First-principles data

PBE+D3(BJ) run on WS2 [P6_3/mmc], atomically thin sheet, 1 monolayer finished: hole conductivity effective mass (directional harmonic mean) = 0.419 m0
RPBE run on AlIn3O6 [R3] (remark: doubtful) finished: hole conductivity effective mass (directional harmonic mean) = 2.357 m0
PBEsol+D3(BJ) run on In2Al3GaN6 [Cm] (remark: doubtful) finished: hole conductivity effective mass (directional harmonic mean) = 0.526 m0
PBE run on In2BiGaO6 [R3] finished: hole conductivity effective mass (directional harmonic mean) = 2.145 m0, E_mix (ref. In3GaO6 and Bi3GaO6, both R3) = 1.884 meV atom⁻¹
PBE run on K4NaAgCl6 [Cmmm] (remark: doubtful) finished: hole conductivity effective mass (directional harmonic mean) = 1.892 m0
r²SCAN+rVV10 run on SnPtSe4 [C2/m], atomically thin sheet, 2-layer-thick film finished: hole conductivity effective mass (directional harmonic mean) = 0.388 m0
GLLB-SC run on Ge2SSe [P2_1/m], atomically thin sheet, 2-layer-thick film finished: hole conductivity effective mass (directional harmonic mean) = 0.354 m0
PBEsol run on Ba2SrSnHf4O12 [I4/mmm] (remark: doubtful) finished: hole conductivity effective mass (directional harmonic mean) = 1.312 m0
PBE+U run on Ba3HfO5 [I4/mcm] (remark: doubtful) finished: hole conductivity effective mass (directional harmonic mean) = 1.228 m0
PBEsol run on CdMnBr3Cl, atomically thin sheet (remark: doubtful) finished: hole conductivity effective mass (directional harmonic mean) = 1.029 m0
optB88-vdW run on CdTeMoO6 [P-42_1m], atomically thin sheet, 2-layer-thick film (remark: doubtful) finished: hole conductivity effective mass (directional harmonic mean) = 2.142 m0
r²SCAN run on La3YZr4O14 [R-3m] (remark: doubtful) finished: hole conductivity effective mass (directional harmonic mean) = 0.862 m0
PBEsol run on Ca6Ge2SO [C2/m] finished: hole conductivity effective mass (directional harmonic mean) = 0.170 m0, G_VRH = 23.74 GPa, Hill-averaged Young's modulus = 61.53 GPa, highest zone-center phonon frequency of the computed cell = 343.1 cm⁻¹, VRH Poisson's ratio = 0.296, longitudinal sound velocity v_l (polycrystalline) = 5.195 km s⁻¹
mBJ run on Sr2SnTiO6 [Fm-3m] (remark: doubtful) finished: hole conductivity effective mass (directional harmonic mean) = 1.380 m0
r²SCAN run on Al3As2P [I-4m2] finished: hole conductivity effective mass (directional harmonic mean) = 0.298 m0, highest zone-center phonon frequency of the computed cell = 434.9 cm⁻¹
PBE+D3 run on MgHg4S5 [I-4m2] finished: hole conductivity effective mass (directional harmonic mean) = 0.133 m0
PBE run on MgZnSe2 [R3m] finished: hole conductivity effective mass (directional harmonic mean) = 0.323 m0
PBE+D3(BJ) run on Sb2Te3 [Pnma] finished: hole conductivity effective mass (directional harmonic mean) = 1.187 m0; vs experimental value: Sb2Te3 (trigonal, R-3m): hole mass = 0.34 m_e (density-of-states)
WC run on InGa2Al2As2P3 [Cm] finished: hole conductivity effective mass (directional harmonic mean) = 0.187 m0
AM05 run on KAgNa2Ti2O6 [C2] finished: hole conductivity effective mass (directional harmonic mean) = 2.165 m0
r²SCAN+D3(BJ) run on Sn2SSe3 [P2_1/m], atomically thin sheet, 3-layer-thick film finished: hole conductivity effective mass (directional harmonic mean) = 0.393 m0
r²SCAN+D3(BJ) run on rhombohedral SbI3, atomically thin sheet, 1 monolayer finished: hole conductivity effective mass (directional harmonic mean) = 1.371 m0
r²SCAN run on InGaAl10As12 [Amm2] finished: hole conductivity effective mass (directional harmonic mean) = 0.267 m0, E_mix (ref. GaAl5As6 and InAl5As6, both Pmm2) = 0.779 meV atom⁻¹
PBE+U run on TaVP2O10 [Cm] finished: hole conductivity effective mass (directional harmonic mean) = 2.635 m0, E_mix (ref. VPO5 and TaPO5, both C2/m) = 9.464 meV atom⁻¹
PBEsol run on CsKAgBiI4Br2 [I-4m2] finished: hole conductivity effective mass (directional harmonic mean) = 0.305 m0
PBE run on In2TaVO8 [Amm2] (remark: doubtful) finished: hole conductivity effective mass (directional harmonic mean) = 2.485 m0
PBEsol run on Cd4TeSe2S [P-42m] finished: hole conductivity effective mass (directional harmonic mean) = 0.136 m0
PBEsol run on K4Mg4Sb3As [I4mm] (remark: doubtful) finished: hole conductivity effective mass (directional harmonic mean) = 0.538 m0
AM05 run on TaNb3N4 [C2] (remark: doubtful) finished: hole conductivity effective mass (directional harmonic mean) = 0.823 m0
PBE run on GeBi2Te4 [R3m] finished: hole conductivity effective mass (directional harmonic mean) = 0.300 m0
PBEsol run on In4GaAlN6 [Cm] finished: hole conductivity effective mass (directional harmonic mean) = 0.253 m0, G_VRH = 70.62 GPa, Hill-averaged Young's modulus = 183.8 GPa, VRH Poisson's ratio = 0.301, Vickers hardness predicted by an empirical model = 10.66 GPa
PBE run on ZnCd4Se5 [Cm] finished: hole conductivity effective mass (directional harmonic mean) = 0.159 m0